DFT results

Q: What does DFT (r2SCAN) give for a Sr substitutional on Hf complexed with a N substitutional on O in monoclinic hafnium oxide?
A: The lowest energy found relative to the nearest pair (charge -3, 3.84 Å apart) is -0.43 eV, the lowest energy found relative to the nearest pair (charge -3, 4.02 Å apart) is -0.40 eV, the lowest energy found relative to the nearest pair (charge -3, 4.24 Å apart) is -0.40 eV, the lowest energy found relative to the nearest pair (charge -3, 4.36 Å apart) is -0.43 eV, the lowest energy found relative to the nearest pair (charge -3, 4.45 Å apart) is -0.38 eV and the lowest energy found relative to the nearest pair (charge -3, 4.49 Å apart) is -0.17 eV.